Computed values

1. PdAl2 (space group Fm-3m): r2SCAN + spin-orbit coupling + Boltzmann transport (remark: the same calculation in r2SCAN missed its lab check) electron mean free path λ at 295 K, from the ρλ product and the phonon-limited resistivity 12.4 nm, current-weighted average mean free path of electrons at 295 K 13.1 nm
2. CaZn2Al2 (space group I4/mmm, #139): RPBE + Boltzmann transport (remark: the same calculation in r2SCAN missed its lab check) a-axis electron mean free path at 295 K, ρλ/ρph 13.3 nm, λc at 295 K, electron mean free path from (ρλ)_c/ρph,c 10.6 nm, current-weighted average electronic mean free path in the a direction at 295 K 14.3 nm, electron mean free path along [001], weighted by contribution to the current, at 295 K 11.2 nm
3. SrPd5 (space group P6/mmm, #191): r2SCAN + Boltzmann transport (remark: this method missed its lab check) a-axis electron mean free path at 295 K, ρλ/ρph 5.88 nm, λc at 295 K, electron mean free path from (ρλ)_c/ρph,c 4.28 nm, current-weighted average electronic mean free path in the a direction at 295 K 7.34 nm, electron mean free path along [001], weighted by contribution to the current, at 295 K 4.98 nm
4. Li2MgIn (space group Fm-3m): r2SCAN + spin-orbit coupling + Boltzmann transport (remark: the same calculation in r2SCAN missed its lab check) electron mean free path λ at 295 K, from the ρλ product and the phonon-limited resistivity 13.0 nm, current-weighted average mean free path of electrons at 295 K 13.7 nm
5. LuRu (space group Pm-3m, #221): r2SCAN + Boltzmann transport (remark: this method missed its lab check) electron mean free path λ at 295 K, from the ρλ product and the phonon-limited resistivity 10.1 nm, current-weighted average mean free path of electrons at 295 K 11.7 nm
6. LiIr (space group P-6m2, #187): r2SCAN + spin-orbit coupling + Boltzmann transport (remark: the same calculation in r2SCAN missed its lab check) a-axis electron mean free path at 295 K, ρλ/ρph 6.24 nm, λc at 295 K, electron mean free path from (ρλ)_c/ρph,c 3.38 nm, current-weighted average electronic mean free path in the a direction at 295 K 7.64 nm, electron mean free path along [001], weighted by contribution to the current, at 295 K 5.34 nm
7. Au2InGa2 (space group P6_3/mmc, #194): PBEsol + Boltzmann transport (remark: the same calculation in r2SCAN missed its lab check) a-axis electron mean free path at 295 K, ρλ/ρph 10.1 nm, λc at 295 K, electron mean free path from (ρλ)_c/ρph,c 7.94 nm, current-weighted average electronic mean free path in the a direction at 295 K 10.9 nm, electron mean free path along [001], weighted by contribution to the current, at 295 K 9.50 nm
8. VIr3 (space group Pm-3m, #221): r2SCAN + spin-orbit coupling + Boltzmann transport (remark: the same calculation in r2SCAN missed its lab check) electron mean free path λ at 295 K, from the ρλ product and the phonon-limited resistivity 8.90 nm, current-weighted average mean free path of electrons at 295 K 10.2 nm